Simulation summary

- trigonal TiSi₃O₈ in P3m1, no. 156, uniaxial strain ∥ [1-100]: +2.4%, transverse dimensions constant: MACE-MPA-0 (machine-learned potential) strain-induced change in total energy 5.407 meV atom⁻¹, uniaxial stress (+ tensile, − compressive) 4.773 GPa